Computed values

crystal  symmetry  case  method  remark  result
TiGeO<sub>4</sub>  I-4m2, tetragonal  positive charge carriers (holes)  HSE06 + SOC  -  thermopower at 600 K for a doping level of 1e+18 cm⁻³ 769 μV K⁻¹; thermopower at 600 K for a doping level of 1e+19 cm⁻³ 571 μV K⁻¹; thermopower at 600 K for a doping level of 1e+20 cm⁻³ 376 μV K⁻¹; thermopower at 600 K for a doping level of 1e+21 cm⁻³ 204 μV K⁻¹
ZrSiSe  P4/nmm, tetragonal  positive charge carriers (holes)  r²SCAN + SOC  The undoped crystal's own electrons and holes change the coefficient by 10 μV/K or more up to 10²⁰ per cm³ at 300 K, up to 10²⁰ at 600 K and up to 10²¹ at 900 K, and the second set's often at heavier doping and lower temperature too. Those values hang on the overlap, and on giving electrons and holes the same relaxation time. r2SCAN can close a real gap. HSE06 gives these bands no gap  thermopower at 600 K for a doping level of 1e+18 cm⁻³ 12 μV K⁻¹; thermopower at 600 K for a doping level of 1e+19 cm⁻³ 14 μV K⁻¹; thermopower at 600 K for a doping level of 1e+20 cm⁻³ 32 μV K⁻¹; thermopower at 600 K for a doping level of 1e+21 cm⁻³ 59 μV K⁻¹
Zr<sub>2</sub>La<sub>2</sub>O<sub>5</sub>Se<sub>2</sub>  I4/mmm, tetragonal  n-type carriers  HSE06 + SOC  -  thermopower at 600 K for a doping level of 1e+18 cm⁻³ -571 μV K⁻¹; thermopower at 600 K for a doping level of 1e+19 cm⁻³ -375 μV K⁻¹; thermopower at 600 K for a doping level of 1e+20 cm⁻³ -198 μV K⁻¹; thermopower at 600 K for a doping level of 1e+21 cm⁻³ -65 μV K⁻¹
Ag2MgGeTe4  I-42m  holes  r²SCAN + SOC  The undoped crystal's own electrons and holes change the coefficient by 10 μV/K or more up to 10¹⁸ per cm³ at 300 K, up to 10¹⁹ at 600 K and up to 10²⁰ at 900 K, and the second set's often at heavier doping and lower temperature too. Those values, of which some even have their sign reversed, hang on the gap, and on giving electrons and holes the same relaxation time. r2SCAN usually makes a gap too narrow. HSE06 gives these bands a gap of 0.60 eV  thermopower at 600 K for a doping level of 1e+18 cm⁻³ -30 μV K⁻¹; thermopower at 600 K for a doping level of 1e+19 cm⁻³ 277 μV K⁻¹; thermopower at 600 K for a doping level of 1e+20 cm⁻³ 186 μV K⁻¹; thermopower at 600 K for a doping level of 1e+21 cm⁻³ 83 μV K⁻¹
Ga<sub>4</sub>BaO<sub>7</sub>  C2/c, monoclinic  positive charge carriers (holes)  r²SCAN + SOC  -  thermopower at 600 K for a doping level of 1e+18 cm⁻³ 717 μV K⁻¹; thermopower at 600 K for a doping level of 1e+19 cm⁻³ 518 μV K⁻¹; thermopower at 600 K for a doping level of 1e+20 cm⁻³ 318 μV K⁻¹; thermopower at 600 K for a doping level of 1e+21 cm⁻³ 106 μV K⁻¹
K<sub>2</sub>MgN<sub>4</sub>H<sub>8</sub>  P2<sub>1</sub>/c, monoclinic  n-type carriers  r²SCAN + SOC  -  thermopower at 600 K for a doping level of 1e+18 cm⁻³ -486 μV K⁻¹; thermopower at 600 K for a doping level of 1e+19 cm⁻³ -291 μV K⁻¹; thermopower at 600 K for a doping level of 1e+20 cm⁻³ -120 μV K⁻¹
TlSe-type In<sub>0.5</sub>Ga<sub>0.5</sub>Te  -  n-type carriers  HSE06 + SOC  -  thermopower at 600 K for a doping level of 1e+18 cm⁻³ 21 μV K⁻¹; thermopower at 600 K for a doping level of 1e+19 cm⁻³ -15 μV K⁻¹; thermopower at 600 K for a doping level of 1e+20 cm⁻³ -144 μV K⁻¹; thermopower at 600 K for a doping level of 1e+21 cm⁻³ -43 μV K⁻¹
AuCsSe<sub>3</sub>  C2/c, monoclinic  positive charge carriers (holes)  HSE06 + SOC  -  thermopower at 600 K for a doping level of 1e+18 cm⁻³ 626 μV K⁻¹; thermopower at 600 K for a doping level of 1e+19 cm⁻³ 429 μV K⁻¹; thermopower at 600 K for a doping level of 1e+20 cm⁻³ 243 μV K⁻¹; thermopower at 600 K for a doping level of 1e+21 cm⁻³ 112 μV K⁻¹
BaI2  P-62m  electrons  r²SCAN + SOC  -  thermopower at 600 K for a doping level of 1e+18 cm⁻³ -505 μV K⁻¹; thermopower at 600 K for a doping level of 1e+19 cm⁻³ -309 μV K⁻¹; thermopower at 600 K for a doping level of 1e+20 cm⁻³ -132 μV K⁻¹
Ag<sub>2</sub>CaF<sub>8</sub>  I422, tetragonal  positive charge carriers (holes)  r²SCAN + SOC  -  thermopower at 600 K for a doping level of 1e+18 cm⁻³ 811 μV K⁻¹; thermopower at 600 K for a doping level of 1e+19 cm⁻³ 613 μV K⁻¹; thermopower at 600 K for a doping level of 1e+20 cm⁻³ 416 μV K⁻¹; thermopower at 600 K for a doping level of 1e+21 cm⁻³ 228 μV K⁻¹
GaScF<sub>6</sub>  Fm-3m, cubic  positive charge carriers (holes)  r²SCAN + SOC  -  thermopower at 600 K for a doping level of 1e+18 cm⁻³ 869 μV K⁻¹; thermopower at 600 K for a doping level of 1e+19 cm⁻³ 671 μV K⁻¹; thermopower at 600 K for a doping level of 1e+20 cm⁻³ 473 μV K⁻¹; thermopower at 600 K for a doping level of 1e+21 cm⁻³ 274 μV K⁻¹
Bi(SO3)F  P21/m  electrons  HSE06 + SOC  -  thermopower at 600 K for a doping level of 1e+18 cm⁻³ -672 μV K⁻¹; thermopower at 600 K for a doping level of 1e+19 cm⁻³ -474 μV K⁻¹; thermopower at 600 K for a doping level of 1e+20 cm⁻³ -280 μV K⁻¹; thermopower at 600 K for a doping level of 1e+21 cm⁻³ -116 μV K⁻¹
VTl<sub>3</sub>O<sub>4</sub>  Imm2, orthorhombic  n-type carriers  HSE06 + SOC  -  thermopower at 600 K for a doping level of 1e+18 cm⁻³ -717 μV K⁻¹; thermopower at 600 K for a doping level of 1e+19 cm⁻³ -519 μV K⁻¹; thermopower at 600 K for a doping level of 1e+20 cm⁻³ -324 μV K⁻¹; thermopower at 600 K for a doping level of 1e+21 cm⁻³ -144 μV K⁻¹
CaB<sub>2</sub>C<sub>2</sub>  I4/mcm, tetragonal  positive charge carriers (holes)  r²SCAN + SOC  The undoped crystal's own electrons and holes change the coefficient by 10 μV/K or more up to 10¹⁸ per cm³ at 600 K and up to 10¹⁹ at 900 K, and the second set's often at heavier doping and lower temperature too. Those values hang on the gap, and on giving electrons and holes the same relaxation time. r2SCAN usually makes a gap too narrow. HSE06 gives these bands a gap of 0.98 eV  thermopower at 600 K for a doping level of 1e+18 cm⁻³ 623 μV K⁻¹; thermopower at 600 K for a doping level of 1e+19 cm⁻³ 478 μV K⁻¹; thermopower at 600 K for a doping level of 1e+20 cm⁻³ 286 μV K⁻¹; thermopower at 600 K for a doping level of 1e+21 cm⁻³ 133 μV K⁻¹
ScLiP<sub>2</sub>O<sub>7</sub>  P2<sub>1</sub>, monoclinic  n-type carriers  HSE06 + SOC  -  thermopower at 600 K for a doping level of 1e+18 cm⁻³ -745 μV K⁻¹; thermopower at 600 K for a doping level of 1e+19 cm⁻³ -547 μV K⁻¹; thermopower at 600 K for a doping level of 1e+20 cm⁻³ -349 μV K⁻¹; thermopower at 600 K for a doping level of 1e+21 cm⁻³ -158 μV K⁻¹
Cs2Pt  P63/mmc  holes  HSE06 + SOC  The holes are so heavy that they may hop rather than move in bands, which the calculation assumes  thermopower at 600 K for a doping level of 1e+18 cm⁻³ 865 μV K⁻¹; thermopower at 600 K for a doping level of 1e+19 cm⁻³ 667 μV K⁻¹; thermopower at 600 K for a doping level of 1e+20 cm⁻³ 469 μV K⁻¹; thermopower at 600 K for a doping level of 1e+21 cm⁻³ 273 μV K⁻¹